Calculated properties

crystal; space group; case; theory; remark; segregation energy at the site closest to the fault plane (negative = bound) [eV]
hexagonal GaN; P6_3mc; Sb on Ga's site at the I1 stacking fault on (0001), charge state 0; PBEsol on r2SCAN geometries; "not checked against measurements; a lower structure may be missing"; -0.003